{"formula": "aqueous cleavage of the Si-H bond of Si-H at a corner of a ten-atom cage cut from silicon and capped with H, as on a (111) face (a cluster model of silicon) by water (helped by NH3)", "case": "3 added explicit waters, c(etchant) = 1 mol/L, along the associative path", "xc": "ωB97M-V/SMD//B3LYP-D4", "remark": "this method missed its lab check; the change with temperature is unreliable", "activation free energy at 80 °C (largest rise from the reactants or any earlier minimum) [kJ mol⁻¹]": 126.4, "base-10 logarithm of the per-bond Eyring rate in s⁻¹ at 80 °C and an etchant concentration of 1 mol L⁻¹": -5.8}
{"formula": "aqueous-phase reaction of HF with Si(OH)3-SiH(SiH3)2 (Si cluster model) that breaks the Si-Si bond", "case": "3 added explicit waters, c(etchant) = 1 mol/L, along the associative path", "xc": "ωB97M-V/SMD//B3LYP-D4", "remark": "this method missed its lab check; the change with temperature is unreliable", "activation free energy at 80 °C (largest rise from the reactants or any earlier minimum) [kJ mol⁻¹]": 71.6, "base-10 logarithm of the per-bond Eyring rate in s⁻¹ at 80 °C and an etchant concentration of 1 mol L⁻¹": 2.3}
{"formula": "NH3-assisted In-O hydrolysis step in aqueous etching of In2O3 (modeled by the In(OH)2(H2O)-OIn(OH)2(H2O) cluster)", "case": "3 additional explicit water molecules, 1 M etchant, hydrolysis", "xc": "ωB97M-V/SMD//B3LYP-D4", "remark": "this method missed its lab check; the change with temperature is unreliable; rough, as its top isn't a saddle; the metal has fewer neighbors than in many solids, so may react far more easily than its film; the metal may hold too few waters; ωB97M-V's barriers on metals are below measured ones; forms with a further bridge, which can be much lower, were left out", "activation free energy at 80 °C (largest rise from the reactants or any earlier minimum) [kJ mol⁻¹]": 35.8, "base-10 logarithm of the per-bond Eyring rate in s⁻¹ at 80 °C and an etchant concentration of 1 mol L⁻¹": 7.6}
{"formula": "oxidation of the Ge–Ge bond in the Ge model cluster Ge(OH)2F-GeH3 by aqueous H2O2", "case": "multistep oxidation in 1 M etchant with 3 extra explicit solvent waters", "xc": "ωB97M-V/SMD//B3LYP-D4", "remark": "this method missed its lab check; the change with temperature is unreliable; ωB97M-V's barriers for Ge and SiGe are far above those from measured etch rates", "activation free energy at 80 °C (largest rise from the reactants or any earlier minimum) [kJ mol⁻¹]": 127.3, "base-10 logarithm of the per-bond Eyring rate in s⁻¹ at 80 °C and an etchant concentration of 1 mol L⁻¹": -6.0}
{"formula": "the aqueous cleavage of the Si-O bond of Si(OH)F2-OSiH3 (a cluster model of SiO2) by OH⁻", "case": "1 further explicit water, etchant at 1 mol/L, associative path", "xc": "ωB97M-V/SMD//B3LYP-D4", "remark": "this method missed its lab check; the change with temperature is unreliable; with so few waters the barrier may be far off", "activation free energy at 80 °C (largest rise from the reactants or any earlier minimum) [kJ mol⁻¹]": 65.6, "base-10 logarithm of the per-bond Eyring rate in s⁻¹ at 80 °C and an etchant concentration of 1 mol L⁻¹": 3.2}
{"formula": "Si-C bond rupture in the SiF3-CH2F model cluster by F⁻(aq), representing a pristine or plasma-processed low-k film", "case": "3 added explicit waters, c(etchant) = 1 mol/L, along the associative path", "xc": "ωB97M-V/SMD//B3LYP-D4", "remark": "this method missed its lab check; the change with temperature is unreliable", "activation free energy at 80 °C (largest rise from the reactants or any earlier minimum) [kJ mol⁻¹]": 120.9, "base-10 logarithm of the per-bond Eyring rate in s⁻¹ at 80 °C and an etchant concentration of 1 mol L⁻¹": -5.0}
{"formula": "aqueous oxidation of the Si-H bond of SiH-H on an edge of a ten-atom cage cut from silicon and capped with H, as on a (100) face (a cluster model of silicon) by ClO⁻", "case": "multistep oxidation in 1 M etchant with 3 extra explicit solvent waters", "xc": "ωB97M-V/SMD//B3LYP-D4", "remark": "this method missed its lab check; the change with temperature is unreliable; only the oxidant's O transfer was searched, and its Cl transfer may be much faster", "activation free energy at 80 °C (largest rise from the reactants or any earlier minimum) [kJ mol⁻¹]": 105.2, "base-10 logarithm of the per-bond Eyring rate in s⁻¹ at 80 °C and an etchant concentration of 1 mol L⁻¹": -2.7}
{"formula": "OH⁻ attack on Si(SiH3)3-H (a cluster representing silicon) with Si–H cleavage in water", "case": "6 added explicit waters, c(etchant) = 1 mol/L, along the associative path", "xc": "ωB97M-V/SMD//B3LYP-D4", "remark": "this method missed its lab check; the change with temperature is unreliable", "activation free energy at 80 °C (largest rise from the reactants or any earlier minimum) [kJ mol⁻¹]": 88.1, "base-10 logarithm of the per-bond Eyring rate in s⁻¹ at 80 °C and an etchant concentration of 1 mol L⁻¹": -0.2}
{"formula": "H2O2 cleavage of the In-N bond in InF2(H2O)-NHIn(OH)2(H2O), a cluster model of InN, in aqueous solution, with the O-O bond of H2O2 left intact", "case": "pathway with the entering group first bound to the metal, at 1 M etchant with 3 more explicit waters", "xc": "ωB97M-V/SMD//B3LYP-D4", "remark": "this method missed its lab check; the change with temperature is unreliable; the metal has fewer neighbors than in many solids, so may react far more easily than its film; the metal may hold too few waters; ωB97M-V's barriers on metals are below measured ones; forms with a further bridge, which can be much lower, were left out", "activation free energy at 80 °C (largest rise from the reactants or any earlier minimum) [kJ mol⁻¹]": 71.4, "base-10 logarithm of the per-bond Eyring rate in s⁻¹ at 80 °C and an etchant concentration of 1 mol L⁻¹": 2.3}
{"formula": "aqueous oxidation of the Ge-Si bond of Ge(OH)2-Si on an edge of a ten-atom cage cut from silicon and capped with H, as on a (100) face, with Si elsewhere (a cluster model of SiGe) by H2O2", "case": "multistep oxidation in 1 M etchant with 3 extra explicit solvent waters", "xc": "ωB97M-V/SMD//B3LYP-D4", "remark": "this method missed its lab check; the change with temperature is unreliable; ωB97M-V's barriers for Ge and SiGe are far above those from measured etch rates", "activation free energy at 80 °C (largest rise from the reactants or any earlier minimum) [kJ mol⁻¹]": 95.6, "base-10 logarithm of the per-bond Eyring rate in s⁻¹ at 80 °C and an etchant concentration of 1 mol L⁻¹": -1.3}
{"formula": "Si–F bond-breaking reaction of Si(OH)3-F with water in the aqueous phase", "case": "extra explicit H2O: 4, medium: pure water, mechanism: associative", "xc": "ωB97M-V/SMD//B3LYP-D4", "remark": "this method missed its lab check; the change with temperature is unreliable", "activation free energy at 80 °C (largest rise from the reactants or any earlier minimum) [kJ mol⁻¹]": 85.4, "log10 of the per-bond transition state theory rate in s⁻¹ at 80 °C in pure H2O": 0.2, "activation free energy at 160 °C (largest rise from the reactants or any earlier minimum) [kJ mol⁻¹]": 102.7, "log10 of the per-bond transition state theory rate in s⁻¹ at 160 °C in pure H2O": 0.6}
{"formula": "the aqueous cleavage of the Si-O bond of SiF3-OSi(OH)3 (a cluster model of SiO2) by OH⁻", "case": "2 further explicit waters, etchant at 1 mol/L, associative path", "xc": "ωB97M-V/SMD//B3LYP-D4", "remark": "this method missed its lab check; the change with temperature is unreliable", "activation free energy at 80 °C (largest rise from the reactants or any earlier minimum) [kJ mol⁻¹]": 76.0, "base-10 logarithm of the per-bond Eyring rate in s⁻¹ at 80 °C and an etchant concentration of 1 mol L⁻¹": 1.6}